{"compound": "BiAlIrO6", "space_group": "P-31c", "method": "r²SCAN", "shear modulus G [GPa]": 72.8, "E-modulus [GPa]": 186, "negative ratio of transverse to axial strain": 0.28, "ρ_calc [g/cc]": 7.99, "inverse volume compressibility [GPa]": 133, "elastic anisotropy (universal index)": 0.67}